DFT results

r²SCAN molecular dynamics gives one impact of a neutral 75 eV Ar atom on initially clean Si(100)-p(2×2) buckled-dimer surface with F at a coverage of 13.5 × 10¹⁴ cm⁻² (θi = 0°, aim point 0.1 Å off the centre of the largest gap between the top atoms, impact parameters 1.44 Å to F (0.5 Å below the top) and 0.89 Å to Si (3.5 Å below the top), T = 0 K, depth zero at the host's topmost atom and positive inward) (remark: one trajectory, not a mean) a kinetic energy of the slab (at 0.7 fs) of 0.00 eV, a kinetic energy of the slab (at 4.1 fs) of 0.00 eV, a kinetic energy of the slab (at 7.5 fs) of 0.00 eV, a kinetic energy of the slab (at 10.9 fs) of 0.02 eV, a kinetic energy of the slab (at 14.4 fs) of 0.32 eV and a kinetic energy of the slab (at 17.9 fs) of 2.18 eV.